compound; space group; system; theory; result; expt.
Cd6SSeTe4; P3m1; -; MACE-MPA-0 (machine-learned potential); formation energy -0.52 eV per atom; -
orthorhombic lanthanum orthotantalate; -; -; MACE-MPA-0 (machine-learned potential); formation energy -3.43 eV per atom; -
Li2MnCl4; I-42m; -; SOGGA; magnetic moment 0.71 μB/atom; -
B1 zinc monoselenide; -; -; r2SCAN+D3(BJ); "calculated density 6.505 g/cm^3; average nearest-neighbor distance ⟨dNN⟩ 2.641 Å; a-axis length 5.282 Å; shortest interatomic distance involving Zn 2.641 Å"; ZnSe (zincblende, F-43m): density = 5.262 g/cm³
Mn2RuAuSb2; P-4m2; ε = +3% along [110], all other strain components zero; PBEsol+SOC; "near-Fermi-level density of states (DOS, window half-width ≈ 0.2 eV) 0.538 states/eV per atom; maximum atom-resolved spin moment 3.630 μB; magnitude of the largest atomic orbital magnetic moment 0.070 μB"; -
ordered Mg0.5Cd0.5S; P4/mmm; pressure: 3 GPa; PET-OMat-S (machine-learned potential); average volume per atom 18.8 Å^3/atom; -
VTiSi4; F222; (001) in-plane biaxial strain of +3%; r²SCAN; "near-Fermi-level density of states (DOS, window half-width ≈ 0.2 eV) 0.327 states/eV per atom; E_strain 24.11 meV/atom; mean biaxial stress (tension positive) 9.044 GPa"; -
TaMoSi2; R-3m; -; r2SCAN+SOC; calculated band gap Eg 0.00 eV; -